Formula & Symmetry & Functional & Remark & Formation energy [eV/atom] \\
\hline
Al4InSb4P & Cm, #8 & SevenNet-l3i5 (machine-learned potential) & - & -0.21 \\
CoIrCaSi2 & I-4m2, #119 & r2SCAN & - & -0.79 \\
Cd2Au2La & I4/mmm, #139 & WC & - & -0.51 \\
AuRuHf2 & Fm-3m, #225 & TM & - & -0.46 \\
RuMo2TiN2 & Imm2, #44 & SevenNet-0 (machine-learned potential) & - & -0.51 \\
Al2NaKSi2 & P4mm, #99 & r2SCAN & - & -0.14 \\
WNbZrN3 & P-3m1, #164 & HSE06 & doubtful: it includes the strain energy of another functional's geometry & -0.95 \\
CsKAgSb & P21/m & BEEF-vdW & - & -0.42 \\